First-principles data

| compound | case | method | shortest bond length from Ag to the ligand's amine N [Å] | longest bond length from Ag to the ligand's amine N [Å] | r_min(Ag–O_water) [angstrom] | longest Ag–O(H2O) bond [angstrom] |
|---|---|---|---|---|---|---|
| [Ag(C2H8N2)(H2O)2]+ in water | roughly tetrahedral, singlet, ligand bound by 2 amine N; ligand, in any protonation state: ethylenediamine | B3LYP-D4/C-PCM with no outer waters | 2.354 | 2.368 | 2.364 | 2.597 |